{"formula": "ordered Hf0.5Zr0.5SiO4", "sg": "Cm, no. 8", "case": "substitutional Nb on the Si site (Nb_Si) (site 1 of 2), sublattice concentration 1/6", "xc": "r2SCAN+D3(BJ)-ATM", "net spin magnetisation per cell [μ_B]": 1, "maximum spin magnetic moment on a single atom [μ_B]": 0.358}
{"formula": "In3P2Sb", "sg": "P3m1, no. 156", "case": "substitutional Ge on the Sb site (Ge_Sb), sublattice concentration 1/4", "xc": "r2SCANh", "remark": "doubtful", "net spin magnetisation per cell [μ_B]": 0.000, "maximum spin magnetic moment on a single atom [μ_B]": 0.000}